Calculated properties

Compound & Space group & System & Method & Remark & Result \\
\hline
rutile SnO$_2$(110) hydroxylated with 4.7 terminal + 4.7 bridging OH nm⁻², with 9.3 OH nm⁻² exchanged for Br & - & reaction OH(surface) + HBr(g) → Br(surface) + H2O(g), periodic surface cell, 1.29 nm² in area & RPBE//r2SCAN+rVV10 & not checked against measurements; sensitive to the slab's thickness & mean reaction energy between zero coverage and this coverage 0.27 eV; average reaction energy from 7.0 per nm² to this coverage 1.04 eV \\
Ru(dmbd)(CO)3 adsorbed on Ru(10-15) precovered with 5.9 O per nm² & - & 1.69 nm² cell, dmbd: 2,3-dimethylbutadiene & rev-vdW-DF2 & this method missed its lab check on clean surfaces; it may split as it lands; the search may have missed a lower arrangement of the layer; it binds differently on the clean surface & change in adsorption energy relative to the clean surface (positive = weaker binding) 1.61 eV \\
the reaction Ir(cod)(Cp)* + O* → Ir(cod)* + cyclo[CH(O)CHCHCHCH]* on Ir(100) & - & cod: 1,5-cyclooctadiene & RPBE//rev-vdW-DF2 & this method puts whole depositions too far uphill & Δ$_r$E for separately adsorbed species -2.48 eV \\
cubic Ni$_3$Si (trinickel silicide) & Pm$\bar{3}$m, no. 221 & cobalt diffusion via vacancies, Ni-site substitutional–vacancy pair, vacancy also on the Ni site & PBEsol on r2SCAN geometries & not checked against measurements; an upper bound; activation energies built on it missed their lab check & barrier to long-range 3D migration 1.27 eV; highest saddle-point energy for solute jumps, relative to the most stable solute–vacancy pair 1.27 eV \\
the reaction CH2CHCHCH2* + O* → CH2CHCHCH* + OH* on Rh(100) & - & - & rev-vdW-DF2 & this method missed its lab check & transition-state energy relative to the separately adsorbed reactants 1.11 eV \\
GaEt3 adsorbed on fluorinated bixbyite Y2O3(111), with 3.1 bridging F per nm² & - & molecular adsorbate, areal density 0.52 nm⁻² & r2SCAN+rVV10 & - & net charge of the adsorbed species by Bader partitioning -0.11 e; adsorption-induced vacuum level shift 0.13 eV \\
a-GaZnO (Ga:Zn = 2:1) & - & Ga atom (with a share of the trapped electrons; neighbours O at 1.89, 1.91 and 1.92 Å; nearest metal Ga at 2.55 Å; 1.58 Å from the defect) at an O vacancy holding one H (charge -1; as H on metal; the missing O was bonded to 3 Ga; nearest metals Ga at 1.6 Å, Ga at 1.7 Å, Ga at 2.2 Å, Zn at 3.3 Å and Ga at 3.5 Å) & r2SCAN & such values missed their lab check; a learned potential made the glass; metals trap two of the electrons & gallium-71 quadrupolar coupling C_Q -20.7 MHz; quadrupolar asymmetry 0.41 \\
shorted capacitor of polar (Pca21) Hf0.5Zr0.5O2 (001) on Ti-ended TiN(111) and under Ta-ended TaN(111) & - & 8 cation planes thick, ordered alloy, rock-salt TiN and rock-salt TaN strained to fit the film, abrupt single-domain model, polarization counted from cubic fluorite, polarized toward the top interface, at the interface that the polarization points away from & r2SCAN+rVV10 & not checked against measurements & interfacial Hf–Ti contact density (Hf in the film, Ti in the electrode) 13.9 per nm²; minimum d(Hf–Ti) across the interface (film Hf, electrode Ti) 2.96 angstrom; mean contact distance between the film's hafnium and the electrode's titanium atoms 3.47 angstrom \\